Computed values

bare Cu(100), MoCl5 adsorbed, 1.01 nm² cell by r²SCAN+rVV10 => change in the cell's dipole moment on adsorption (positive if its positive end points outward) -0.69 e Å, change in work function on adsorption 1.15 eV, zero-point correction to the adsorption energy 0.00 eV, harmonic entropy of adsorption (250 °C, 1 bar) -184 J/(mol K)
clean TiN(100) surface, iodoethane adsorbed, 1.16 nm² supercell by r²SCAN+rVV10 => change in the cell's dipole moment on adsorption (positive if its positive end points outward) 0.18 e Å, change in work function on adsorption -0.29 eV, zero-point correction to the adsorption energy 0.00 eV, harmonic entropy of adsorption (250 °C, 1 bar) -155 J/(mol K)
amorphous SiO2 with 4.1 Si-CH3 per nm², bis(ethylbenzene)molybdenum adsorbed, 1.45 nm² cell by r²SCAN+rVV10 (remark: one patch of a glass that a learned potential made; the slab may have a lower form) => change in the cell's dipole moment on adsorption (positive if its positive end points outward) 0.01 e Å, zero-point correction to the adsorption energy 0.03 eV, harmonic entropy of adsorption (250 °C, 1 bar) -192 J/(mol K)
bare W(110), H2 adsorbed on a full inhibitor layer of 1,3-dimethylimidazol-2-ylidene (bound by IMe → C5H7N2* + ½ H2; 3.4 per nm²), 1.48 nm² cell by r²SCAN+rVV10 => change in the cell's dipole moment on adsorption (positive if its positive end points outward) -0.01 e Å, change in work function on adsorption 0.00 eV, zero-point correction to the adsorption energy 0.04 eV, harmonic entropy of adsorption (250 °C, 1 bar) -61 J/(mol K)
amorphous HfO2 with 6.7 OH per nm², carrying the product of O-H* + Ru(cymene)(chd) → O-Ru(cymene)(chd·H)*, H2 adsorbed, 1.19 nm² cell by r²SCAN+rVV10 (remark: one patch of a glass that a learned potential made) => change in the cell's dipole moment on adsorption (positive if its positive end points outward) -0.01 e Å, zero-point correction to the adsorption energy 0.07 eV, harmonic entropy of adsorption (250 °C, 1 bar) -86 J/(mol K)